Calculated properties

[DFT (r2SCAN)] GaTi4N3 (space group P63/mmc): ρ(300 K) = 49.0 μΩ cm
[r2SCAN + SOC] KNaTeO3·3H2O (space group P31c), hole transport: (S²σ/τ)_max at room temperature = 15 ×10¹⁰ W/(m K² s), (S²σ/τ)_max at T = 600 K = 20 ×10¹⁰ W/(m K² s), (S²σ/τ)_max at T = 900 K = 22 ×10¹⁰ W/(m K² s)
[DFT (r2SCAN)] K2BaCr2O8 (space group R-3m): constant-volume specific heat capacity at 298 K = 0.552 J/g·K
[DFT (r2SCAN)] MgZn3S4 (space group P-43m): thermal expansion contribution to the band gap temperature coefficient at room temperature = -0.08 meV/K, lattice expansion contribution to the zero-point renormalization of the band gap = -26 meV, ΔEg(300 K) from thermal expansion (incl. zero-point) = -36 meV
[DFT (r2SCAN)] SrAlSi (space group P-6m2): single-axis rms displacement u_rms (Sr, 0 K) = 0.043 angstrom, single-axis rms displacement u_rms (Al, 0 K) = 0.060 angstrom, single-axis rms displacement u_rms (Si, 0 K) = 0.057 angstrom
[DFT (r2SCAN)] ZrSi2-type hafnium digermanide, at a temperature of 600 K: median group speed of heat-carrying modes in the direction of poorest heat conduction = 1.9 km s⁻¹, τ_median of heat carriers along the axis of smallest κ = 15 ps
[DFT (r2SCAN)] Cu2MgSiSe2S2 (space group Fmm2): vibrational Helmholtz energy A_vib at 50 K = 39 meV/atom, vibrational Helmholtz energy A_vib at 100 K = 35 meV/atom, vibrational Helmholtz energy A_vib at 200 K = 18 meV/atom, vibrational Helmholtz energy A_vib at 298 K = -9 meV/atom, vibrational Helmholtz energy A_vib at 600 K = -133 meV/atom, vibrational Helmholtz energy A_vib at 1000 K = -357 meV/atom
[DFT (r2SCAN)] YCrOTe2 (space group C2/m), at a temperature of 600 K: upper cut-off frequency enclosing 50% of the integrated spectral thermal conductivity κ(ω) for 100 nm grains = 60 cm⁻¹, upper cut-off frequency enclosing 90% of the integrated spectral thermal conductivity κ(ω) for 100 nm grains = 111 cm⁻¹